Simulation summary

According to DFT (r2SCAN), Hf₃PdGe₃ (C2/m) has a net magnetic moment of 0.00 μB/atom.
At the MS2 level, Zn₅InTe₆ (R3m) shows a net magnetic moment of 0.00 μB/atom.
According to HSE06+D3, Bi₂TeS₂ (R3̄m) has a net magnetic moment of 0.00 μB/atom.
According to DFT (r2SCAN), SnSiO₃ (R3̄) has a net magnetic moment of 0.00 μB/atom.
At the DFT (r2SCAN) level, LaIr₂Ge₂ (P4/nmm) shows a net magnetic moment of 0.00 μB/atom.
According to r2SCAN+rVV10, InNbO₃ (P2₁/c) has a net magnetic moment of 0.00 μB/atom.
According to DFT (r2SCAN), Y4Hf5N10 (P2/m) has a net magnetic moment of 0.00 μB/atom.
At the DFT (r2SCAN) level, Pt3PbGe2 (Cmcm) shows a net magnetic moment of 0.00 μB/atom.
According to r2SCAN+rVV10, Nb₃Se₈Br₄ (Ccce) has a net magnetic moment of 0.00 μB/atom.
At the r2SCANh level, In₁₁Ga₁₂Ge₂P₂₃ (Pm) shows a net magnetic moment of 0.00 μB/atom.
According to DFT (r2SCAN), NiAs-type TiAs (P63/mmc) has a net magnetic moment of 0.00 μB/atom.
According to DFT (r2SCAN), CaAl₂SiO₆ (P1̄) has a net magnetic moment of 0.00 μB/atom.
At the r2SCAN+rVV10 level, Ca₂CdO₃ (Immm) shows a net magnetic moment of 0.00 μB/atom.
At the DFT (r2SCAN) level, HfNiB2 (Cmcm) shows a net magnetic moment of 0.00 μB/atom.
According to DFT (r2SCAN), YAlF₆ (R3̄) has a net magnetic moment of 0.00 μB/atom.
According to r2SCAN+rVV10, PdAlF₇ (P2₁/c) has a net magnetic moment of 0.00 μB/atom.
According to DFT (r2SCAN), KNaLa₁₄Ge₇Te₈ (R3m) has a net magnetic moment of 0.00 μB/atom.
At the hybrid DFT (HSE06) level, pyrochlore Er₂Ti₂O₇ (remark: 4f moments left out) shows a net magnetic moment of 0.00 μB/atom.
According to DFT (r2SCAN), K2Nb6P3S6 (P63/mcm) has a net magnetic moment of 0.00 μB/atom.
According to r2SCAN+rVV10, Hf₆Ge₇Se₇ (C2/m) has a net magnetic moment of 0.00 μB/atom.
According to DFT (r2SCAN), Re₂B (I4/mcm) has a net magnetic moment of 0.00 μB/atom.
According to DFT (r2SCAN), Ti₂Pb₂N (P3̄m1) has a net magnetic moment of 0.00 μB/atom.
At the r2SCAN+rVV10 level, AgAsS2 (R-3) shows a net magnetic moment of 0.00 μB/atom.
According to DFT (r2SCAN), NiPd₃Ge₄ (P2₁/m) has a net magnetic moment of 0.00 μB/atom.